Computed values

Compound & Symmetry & System & measured & Theory & Calculated electronic band gap [eV] \\
\hline
RbBiGeS4 & P21/c & - & RbBiGeS4 (monoclinic): band gap = 2.23 eV & DFT-PBEsol & 1.7 \\
pyrite-type manganese diselenide & - & - & - & BEEF-vdW & 0.4 \\
ferroelectric lithium tantalate & - & at the r2SCAN geometry & band gap = 4.8 eV & QSGW & 7.1 \\
sanmartinite (zinc tungstate) & - & - & - & revTPSS & 2.9 \\